Calculated properties

According to GGA-PBE, HfWO4 [Pc] (-2.25% biaxial strain in the (100) plane, other dimensions held) has an energy relative to the unstrained cell of 16.52 meV/atom and a mean in-plane stress, positive in tension of -10.27 GPa.
According to GGA-PBE, Bi1 Cu6 In1 [Pmm2] (+3% isotropic strain within the (001) plane) (remark: doubtful) has a longest distance from Cu to its first shell of neighbours of 3.291 Å.
At the DFT-LDA level, S2 Sn1 Zn1 [P-6m2] (remark: without LO-TO splitting) shows a highest zone-center phonon frequency of 402 cm-1.
At the GGA-PBEsol level, ZrAs2 (zirconium diarsenide) [Pnma] (sheared by +6.75% between the [100] and [010] axes) shows a density of states within about 0.4 eV of the Fermi level of 0.214 states/eV per atom.
According to GGA-PBEsol, Al1 Fe2 W1 [Fm-3m] (remark: not the ground state) has a formation energy of -0.25 eV/atom.
According to HSEsol, Na2Si2O5 (disodium disilicate) [I41/a] has a calculated smallest direct gap of 5.788 eV.
At the GGA-PBE level, Mo1 N2 Zr1 [P4/mmm] shows a formation energy of -0.96 eV/atom.
At the rev-vdW-DF2 level, Ge1 Pb1 [P63mc] shows a lowest optical phonon at the zone centre (negative if imaginary) of 18.48 cm⁻¹.
At the GGA-PBEsol level, Ge2 O6 Ti1 [C2] (-1.5% uniaxial deformation along [001]) shows a longest distance from Ge to its first shell of neighbours of 1.761 Å and a mean transverse strain of 0.344 %.
At the PET-MAD-S 1.6 (machine-learned potential) level, a free-standing 2D crystal of O2 Pb1 Sn1 (both in-plane lattice constants changed by +4%) shows an energy relative to the unstrained cell of 26.08 meV/atom and a mean in-plane stress, positive in tension of 2.539 N/m.
According to HSE06@PBE, ordered Ga0.5Al0.5N [R-3m] (at 12 GPa) has a calculated smallest direct gap of 4.612 eV.
According to DFT-LDA, Pd2Au2In3Sn [Amm2] (+2.4% uniaxial strain along [001]) has a lattice constant a of 4.199 Å, a lattice constant b of 6.792 Å, a lattice constant c of 21.30 Å, a density of 11.70 g/cm³, a mean distance to the nearest neighbour of 2.764 Å and a shortest distance from In to its first shell of neighbours of 2.736 Å.
At the GGA-PBE level, C1 N1 Ti1 W1 [R3m] shows a volume of 10.2 Å³/atom.
At the PBE+D3(BJ) level, S2 Te2 W1 Zr1 [Pm] shows a volume of 23.4 Å³/atom.
According to GGA-PBEsol, CuAlTe2 (copper aluminum telluride) [P3m1] (-3% isotropic strain within the (0001) plane) has an energy relative to the unstrained cell of 17.70 meV/atom and a mean in-plane stress, positive in tension of -3.555 GPa.
At the HSE06@PBE level, ordered Sn0.75Ge0.25O2 [P2] shows a calculated band gap of 3.03 eV.